Task: estimate the HSE06 on r2SCAN+rVV10 geometries result for P42/nmc tetragonal ZrO₂, B on 12.5% of cation sites, compensating O vacancies on 3.12% of O sites (stress-free, one quasi-random Zr28B4O62 cell) (remark: not checked against measurements; the tetragonal cell is distorted, and is tetragonal only on average).
Answer: calculated VBM–CBM gap (counting any defect levels) 5.18 eV

Task: estimate the DFT-HSE06 result for low-density a-InGaZnO₄ (5.53 g/cm³) with interstitial H (remark: a learned potential made the glass; not checked against measurements; leaves out levels buried in the valence band; some of its traps are shallow in r2SCAN, and may ionise in a larger cell).
Answer: standard deviation over sites of the filled Kohn-Sham defect level (charge -1, as a hydroxyl beside two trapped electrons) 0.40 eV

Q: What does PBE0-D3(BJ)//ωB97X-D3(BJ) give for the gas-phase protolysis Ni(tmeda)Cl2 + HI → Ni(tmeda)ClI + HCl (tmeda: tetramethylethylenediamine) (remark: the same calculation in ωB97M-V missed its lab check on activation energies; the saddle lies below the separated products)?
A: The TS enthalpy relative to isolated reactants (triplet surface, T = 298 K) is -20.3 kJ/mol.

Task: estimate the ωB97M-V//ωB97X-D3(BJ) result for the gas-phase dissociative electron attachment e⁻ + YCl3(NHMe2) → YCl2(NHMe2) + Cl⁻ (remark: not checked against measurements).
Answer: 0 K thermochemical threshold energy 2.21 eV

Q: What does HSE06-D3(BJ)//r2SCAN+rVV10 give for the reaction Ge2H6(g) + H* → GeH3* + GeH4(g) (exchange with a surface group; the molecule's Ge atom gives one of its own H atoms to the leaving group, and takes the surface's) at a surface Si atom on H-covered Si(001)-2×1, strained by +3.0% in its plane (2.51 nm² cell) (remark: not checked against measurements)?
A: The activation energy from the adsorbed state is 1.72 eV, the E_TS relative to separated reactants is 1.15 eV, the reverse reaction barrier relative to the adsorbed product state is 1.64 eV and the max(E_j − E_i) over all states i and later states j of the reaction path, including the desorbed state is 1.72 eV.

Task: estimate the r2SCAN+rVV10//rev-vdW-DF2 result for I abstraction from CuI* by Al(N(CH₃)₂)3* to produce Cu* and Al(N(CH₃)₂)3I* on the Al-terminated θ-CuAl₂(001) slab (remark: this method puts whole depositions too far uphill; the surface itself rearranges).
Answer: reaction energy with each species adsorbed separately -0.02 eV

Task: estimate the RPBE ΔSCF on r2SCAN+rVV10 geometries result for a C atom (bonded to 3 H and C) of intact adsorbed EtCOOH on bare Rh(111) slab (coverage 1.01 per nm²) (remark: its lab check passed, but had no case like this; the hole is probably overscreened in this small cell; a charge-transfer final state, so the main line may lie higher).
Answer: BE(C 1s) relative to the Fermi edge with single-line experimental calibration 285.59 eV

Task: estimate the DFT-HSE06 result for interstitial Ru in cubic Y₂O₃ (remark: a lower state may be missing; this method missed its lab check on levels).
Answer: free-to-bound emission linewidth at room temperature (hole capture in charge state +1) 0.76 eV

Q: What does RPBE//rev-vdW-DF2 give for the splitting of surface-bound CH₃CH₂OH into surface-bound CH₃CHOH and one H adatom on Ru(0001) with C6H5C2H5 preadsorbed at an areal density of 1.3 nm⁻² (1.59 nm² cell, PhEt: ethylbenzene) (remark: any barrier to entering the layer is left out)?
A: The TS energy vs. gas-phase reactant is 1.42 eV.

Q: What does RPBE//r2SCAN+rVV10 give for the etch step F2(g) → F (on a further Ge and a further Ge) + F (on its neighbour Si), with the surface's Ge-Ge parted (the first reaction of F2 near the Ge-Si back bond of (*Si)2GeF2; once the site has reacted with 1 F2) on F-terminated Si₀.₅Ge₀.₅(100)-(2×1) surface with one F per dimer atom (at a site where one Ge atom starts bonded to F at 1.72, F at 1.77, Si at 2.39, Si at 2.40 Å, 1.22 nm² cell) (remark: r2SCAN+rVV10 missed its lab check on barriers; another bond may react more easily; one random arrangement of the alloy; the saddle may be that of another motion)?
A: The activation energy from the adsorbed state is 0.09 eV, the transition state energy with respect to the separated reactants is 0.27 eV, the reverse barrier is 4.75 eV and the effective barrier, defined as the largest rise from any state to a later state is 0.27 eV.

Task: estimate the a collision-limit estimate on r2SCAN-D4//PBE0-D3(BJ) result for the gas-phase reaction Cr(OAc)3 → Cr(OAc)2 + OAc (remark: not checked against measurements).
Answer: upper limit of log10 k∞ (k∞ in s⁻¹) at 200 °C -19.5, upper limit of log10 k∞ (k∞ in s⁻¹) at 300 °C -12.6 and upper limit of log10 k∞ (k∞ in s⁻¹) at 400 °C -7.8

Q: What does r2SCAN + T-matrix and Boltzmann transport give for a N substitutional on O in monoclinic Ga₂O₃ (threefold (two tetrahedral Ga neighbors) O site, charge -1, no free-carrier scattering, 1e20 defects/cm³) (remark: this method missed its lab check on dopants that give free carriers; the defect's scattering is probably a little low; the longest shear waves are probably too slow)?
A: The mean inverse phonon lifetime at 1 THz from defect-induced force-constant changes alone is 0.038 ns⁻¹.

Task: estimate the DFT-r2SCAN result for wurtzite Al₀.₇₅Sc₀.₂₅N doped with 8.33% Y on the cation sites ((0001) film at +3% biaxial strain, one quasi-random Al32Sc12Y4N48 cell, single domain) (remark: not checked against measurements).
Answer: stiffness coefficient C11 265 GPa, stiffness coefficient C12 121 GPa, stiffness coefficient C13 121 GPa, stiffness coefficient C33 171 GPa and stiffness coefficient C44 115 GPa

Q: What does HSE06 on r2SCAN geometries give for an O atom (bonded to 2 In and 1 Ga at 1.88 to 2.23 Å) in amorphous In-Ga-Zn-O (In:Ga:Zn = 2:2:1) (defect-free, quenched sample 1) (remark: such values missed their lab check; a learned potential made the glass; the sign means little, as η is near 1)?
A: The C_Q (e²qQ/h) of ¹⁷O is -4.44 MHz.

Q: What does PBE0-D3(BJ)//ωB97X-D3(BJ) give for the post-abstraction complex for TaI₅ + CH₃ → TaI₄ + CH₃I (gas phase) (doublet) (remark: not checked against measurements; strong spin-orbit coupling is left out)?
A: The H − H(separated reactants) at 298 K is -88.3 kJ/mol.

Task: estimate the DFT-HSE06 result for V_O defect in a stack of a-HfO₂ sandwiched between Ru(0001) electrodes (5.5 Å from the electrode's outer plane at interface 1, in the amorphous HfO2, at a site bonded to 3 Hf, 10.5×10¹³ per cm²) (remark: one site in one model; the defect moves or rebonds away from this site; includes another atom's leaving its site; run without spin).
Answer: defect charge state q at the Fermi level of the electrode 2 e, electrons donated by the defect to the electrode (Bader) 0.92 and closest Hf-Hf approach across the vacancy 3.47 angstrom

Task: estimate the DFT-r2SCAN result for a Si dangling bond (Si_3≡Si•) with added O near the HfO₂/Si(001) interface (0.6 Å into the Si from interface 1, the upper (001) face of Si against HfO2) (remark: one site in one model; shallow levels aren't counted; a lower structure may be missing; the passivant also bonds to other atoms).
Answer: q for all E_F within the Si band gap -1 e

Q: What does DFT-r2SCAN give for a Zn atom (neighbours O at 1.91, 1.95 and 2.00 Å; H at 1.70 Å; nearest metal Ga at 2.85 Å; 1.7 Å from the defect) at an O vacancy holding one H (charge +1; as H on metal; the missing O was bonded to 1 Ga and 3 Zn; nearest metals Zn at 1.7 Å, Zn at 1.9 Å, Zn at 2.1 Å, Ga at 2.7 Å and In at 3.5 Å) in amorphous In-Ga-Zn-O (In:Ga:Zn = 1:2:1) (remark: such values missed their lab check; a learned potential made the glass)?
A: The ⁶⁷Zn quadrupole coupling constant (C_Q) is 19.1 MHz and the asymmetry η_Q of the quadrupole coupling tensor is 0.87.

Q: What does LAK on r2SCAN geometries give for an O atom (bonded to 3 In; 3.08 Å from the defect) at an O vacancy (charge +2; the missing O was bonded to 4 In; nearest metals In at 2.2 Å, In at 2.4 Å, In at 2.4 Å, In at 2.7 Å and In at 4.0 Å) in amorphous In2O3 (remark: such values missed their lab check; a learned potential made the glass)?
A: The C_Q (e²qQ/h) of ¹⁷O is 4.31 MHz.

Task: estimate the RPBE//rev-vdW-DF2 result for the MoO₂Cl₂ + SiH₃ → MoO₂Cl + SiH₃Cl reaction with all species adsorbed on the Si-terminated (112) surface of the tetragonal phase of MoSi₂ (remark: only an estimate, as no saddle converged).
Answer: activation energy E_a (reference: reactants adsorbed separately) 2.99 eV

Task: estimate the rev-vdW-DF2//r2SCAN+rVV10 result for the Cu(111) surface carrying 1.5 adsorbed bromine atoms per nm², with no termination before adsorption (0.66 nm² cell) (remark: r2SCAN+rVV10 missed its lab check on level shifts).
Answer: work function (WF) 5.04 eV and Δφ vs. the unmodified surface -0.02 eV

Task: estimate the r2SCAN with spin–orbit coupling + Boltzmann transport with a constant mean free path result for Sn₂Sc (space group I4₁/amd) (r2SCAN structure) (remark: the same calculation in r2SCAN missed its lab check; so anisotropic that a polycrystal's value can lie far from the mean).
Answer: low-field ordinary Hall constant at 295 K for a field applied along the a direction (positive if hole-like) -1.50 ×10⁻¹⁰ m³/C, initial slope dρ_H/dB of the ordinary Hall resistivity at 295 K for B ∥ c (negative if electron-like) -0.395 ×10⁻¹⁰ m³/C and direction-averaged ordinary low-field Hall coefficient R_H at 295 K (negative for electrons) -1.13 ×10⁻¹⁰ m³/C

Task: estimate the BEEF-vdW on rescaled rev-vdW-DF2 geometries result for the Si-terminated CoSi₂(111) surface with one Si atom at 1.5 Å depth replaced by Nb (remark: the same calculation in rev-vdW-DF2 missed its lab check on pure metals; the thin clean slab is slightly more stable with its upper planes slid).
Answer: E_f(Nb_Si) with respect to solid Nb and Si 0.56 eV and energy change on moving the impurity to this site from an equivalent site 6.1 Å below the surface 0.06 eV

Q: What does optB88-vdW//rev-vdW-DF2 give for SiFI* → SiF* + I* on C49 TiSi₂(021) (Si-terminated, a < c < b setting) (remark: not checked against measurements)?
A: The reaction energy with each species adsorbed separately is -0.64 eV.

Task: estimate the DFT-r2SCAN result for a complex of a vacant Zr site and a P substitutional on Si in zircon (ZrSiO₄) (charge -3, C2v symmetry, local vibrational mode: the highest of 2).
Answer: fraction of the mode's kinetic energy localized on the defect's P atom 0.37, kinetic energy distribution (KED) fraction for the more strongly contributing of 2 O atoms located 1.50 Å from the defect P 0.26, KE(O)/KE(mode) for O at 1.50 Å from defect P (lower ratio of 2 such atoms) 0.26 and angle between the c axis and the displacement of the defect P atom 90 °

Task: estimate the r2SCAN + one-dimensional multiphonon theory with HSE06 coupling result for a Cu substitutional on Ga in wurtzite GaN (space group P6₃mc) (net spin 2 μB at charge 0 and 1 μB at charge -1) (remark: the carrier changes its orbital on the way; from an extrapolated curve; other routes probably dominate; such values missed their lab check badly, and real capture can be far faster).
Answer: σ_n(T = 300 K) for direct multiphonon capture of an electron at a defect of charge 0 6.7e-22 cm² and σ_p (direct multiphonon, 300 K, q = -1) 1.1e-15 cm²

Task: estimate the harmonic transition-state theory on RPBE//rev-vdW-DF2 result for the surface step CH₂CHCCH* + O* → CHCHCCH* + OH* on the (211) face of iridium.
Answer: log10 k_fwd (s⁻¹ per site, unit coverages) at 200 °C -2.4, log10 k_fwd (s⁻¹ per site, unit coverages) at 300 °C 0.3, log10 k_fwd (s⁻¹ per site, unit coverages) at 400 °C 2.3 and log10 of the reverse rate constant in s⁻¹ at 300 °C, per site at unit coverages 2.2

Q: What does DFT-HSE06 give for an O substitutional on As in zinc-blende AlAs (space group F-43m) (in its lowest form at each charge) (remark: not checked against measurements)?
A: The V_rel (q = 0) is -22.3 Å^3, the slope of the defect formation energy versus biaxial strain in the (001) plane (tensile positive) for charge state 0 is 111 meV/%, the dE_f/dε for uniaxial stress ∥ [110] (ε > 0 in tension, q = 0, min. over orientations) is 9 meV/% and the strain derivative of the defect formation energy for uniaxial stress along [110] (tensile strain positive), charge state 0, maximum over defect orientations is 99 meV/%.

Q: What does B2GP-PLYP-D3(BJ)//ωB97X-D3(BJ) give for gaseous TiClI (name: chloroiodotitanium) (remark: the singlet is spin-contaminated, so the true gap is probably about twice this)?
A: The ΔE_elec(singlet − triplet) is 0.45 eV.

Q: What does DFT-r2SCAN give for substitutional Mn solute on the Sc site at a coherent (111) twin boundary in ScAl₃ (space group Pm-3m) (remark: not checked against measurements; the reference site may not be converged)?
A: The E_seg at the site nearest the fault plane, negative for binding is -0.046 eV, the E_seg at the most stable site near the fault, negative for binding is -0.075 eV and the change in fault energy per 1% of sites, estimated for a dilute random solid solution is -0.5 mJ/m².

Q: What does r2SCAN+rVV10 give for wurtzite Ga₀.₇₅Sc₀.₂₅N doped with 16.7% La on the cation sites (stress-free, one quasi-random Ga28Sc12La8N48 cell, uniform polarization reversal through the layered hexagonal structure)?
A: The mean anion displacement between the two polarization states, relative to the cations is 1.169 angstrom and the anion effective charge Z_eff averaged over its displacement is -3.00 e.

Q: What does CCSD(T) with measured sublimation enthalpies and rev-vdW-DF2's formation energy of the solid give for the reaction TiBr4(g) + 5/2 [AlCl3]2(g) + 7/2 H2(g) → TiAl(s) + 4 AlBrCl2(g) + 7 HCl(g)?
A: The ΔH(298 K) of reaction is 9.96 eV.